* Sc4IrCoAu2 (space group R-3m, rhombohedral): DFT (r2SCAN) density of electronic states g(E) within roughly 0.2 eV on either side of the Fermi level 0.533 states/eV per atom, degree of spin polarisation around E_F -5.44 %, largest local spin magnetic moment μ_spin 1.555 μB
* PbMgSSe (space group R3m, rhombohedral), R3m order with 25% unlike pairs: hybrid DFT (HSE06) ΔE vs. R-3m order 1.044 meV/atom
* VFe4AlSi2 (space group R3m, rhombohedral), R3m order with 50% unlike pairs: DFT (r2SCAN) configurational energy relative to the ordered R-3m structure containing 100% unlike pairs 39.83 meV/atom
* Ca4Zn2N2AsP (space group Pm): PBEsol+D3(BJ) (remark: doubtful: it includes the strain energy of another functional's geometry) ΔE_f -1.08 eV/atom
* MnFe2SiGe (space group Pm): r2SCAN+rVV10 density of electronic states g(E) within roughly 0.4 eV on either side of the Fermi level 0.592 states/eV per atom, degree of spin polarisation around E_F -30.23 %, largest local spin magnetic moment μ_spin 3.404 μB
* K2AuCuSe2 (space group C2/m), -0.75% biaxial strain in the (010) plane: DFT-PBEsol cell volume per atom 30.5 Å³ per atom
* ScSiSe3 (space group R-3, rhombohedral), +4.5% biaxial strain in the (0001) plane: r2SCAN+D3(BJ) cell volume per atom 25.7 Å³ per atom
* BiAs2Te3 (space group P-3m1, trigonal), +2.4% shear strain between [1-100] and [0001]: HSE06+D3(BJ) theoretical E_gap 0.16 eV
* Mo7Ni (space group Im-3m, cubic): PET-OMat-S (machine-learned potential) longitudinal wave speed c_L in a polycrystal 6.011 km s⁻¹, polycrystalline transverse sound velocity 3.061 km s⁻¹, θ_D^el 412.1 K
* CoAgInBi (space group Pmn21, orthorhombic), -2.25% uniaxial strain along [100]: DFT (r2SCAN) cell volume per atom 20.4 Å³ per atom
* YHf4Mn5 (space group P4/mmm): DFT-PBEsol density of electronic states g(E) within roughly 0.2 eV on either side of the Fermi level 1.175 states/eV per atom, degree of spin polarisation around E_F -70.42 %, largest local spin magnetic moment μ_spin 1.532 μB
* MgMn4Se2Te3 (space group I-4m2): DFT (r2SCAN) cell volume per atom 29.8 Å³ per atom